First-principles data

Q: What does r²SCAN on HSE06 geometries give for N on P's site next to interstitial H in zinc-blende InP [F-43m] (charge 0, spin 1/2, about C3v symmetry)?
A: The total spin population on the H atoms is 0.20 electrons, the total spin population on the In atoms is 0.39 electrons, the total spin population on the N atoms is 0.07 electrons and the total spin population on the P atoms is 0.34 electrons.

Task: estimate the HSE06 result for La on Zr's site next to interstitial H in HfZrO4 [Pc] (polar orthorhombic phase, Hf and Zr in alternate (001) planes, charge -1, spin 1/2, about C1 symmetry) (remark: this charge is never the stable one).
Answer: total spin population on the H atoms 0.01 electrons, total spin population on the Hf atoms 0.10 electrons, total spin population on the La atoms 0.00 electrons, total spin population on the O atoms 0.30 electrons and total spin population on the Zr atoms 0.59 electrons

Q: What does DD-PBE0 on HSE06 geometries give for a H–Sc defect pair (Hᵢ–Sc_Mg) in magnesium oxide (charge +1, spin 1/2, about C3v symmetry) (remark: this charge is never the stable one)?
A: The total spin population on the H atoms is 0.47 electrons, the total spin population on the Mg atoms is 0.01 electrons, the total spin population on the O atoms is 0.47 electrons and the total spin population on the Sc atoms is 0.04 electrons.

Task: estimate the PBEsol on HSE06 geometries result for a H–La defect pair (Hᵢ–La_Hf) in hafnium oxide [Pca2₁] (charge +1, spin 1/2, about C1 symmetry) (remark: a lower, rearranged state exists; the electron may be partly the host's own).
Answer: total spin population on the H atoms 0.00 electrons, total spin population on the Hf atoms -0.01 electrons, total spin population on the La atoms 0.04 electrons and total spin population on the O atoms 0.98 electrons